Computed values

crystal & space group & system & theory & result \\
\hline
C2 U1 V1 & No. 62 & - & HSE06 & density of states within about 0.4 eV of the Fermi level 0.532 states/eV per atom \\
YVO4 & I41/amd & Dy substituting for Y, 1 in 6 & PBEsol+SOC & net spin moment of the cell 4.913 μB; largest spin moment on one atom 4.772 μB; largest orbital moment on one atom, in size 2.718 μB \\